At the GGA-PBEsol level, the Ruddlesden-Popper phase Ca5Sn4O13 (Cmc21 symmetry, no applied stress, a ≤ b in the frame of the ideal RP cell) (remark: not checked against measurements) shows a mean metal–anion–metal bridging angle between octahedra of 145.4 degrees and a maximum deviation of the cell angles from 90° of 1.8 degrees.